Calculated properties

Task: estimate the result of a mean-field microkinetic model on rev-vdW-DF2 (worse than guessing on published processes) for thermal ALD of NiAl on Al/Ni-terminated NiAl(110) from Ni(iPr-amd)2, then Al(CH3)3 (doses: 10 Pa for 2 s then 100 Pa for 10 s, with 5 s purges, iPr-amd: N,N'-diisopropylacetamidinate) (remark: this model missed its lab check; the precursor already loosens a ligand as it lands; the model has no sink for the precursor's carbon, so any that stays limits growth; no growth of NiAl, with solid C favoured; that may be false, as this functional puts deposition too far uphill).
Answer: net per-cycle Al growth at 100 °C 0.00 atoms/nm² and net per-cycle Ni growth at 100 °C 0.00 atoms/nm²

Q: What does a mean-field microkinetic model on optB88-vdW//rev-vdW-DF2 (worse than guessing on published processes) give for thermal ALD of ZrAl3 on Al-terminated D0_23-ZrAl3(110) using ZrF4 and Al(C2H5)3 dosed in that order (doses: 10 Pa for 2 s then 100 Pa for 10 s, with 5 s purges) (remark: this model missed its lab check; no growth of ZrAl3, with solid C favoured; that may be false, as this functional puts deposition too far uphill; not yet steady)?
A: The net per-cycle Al growth at 200 °C is 0.13 atoms/nm² and the net per-cycle Zr growth at 200 °C is 0.043 atoms/nm².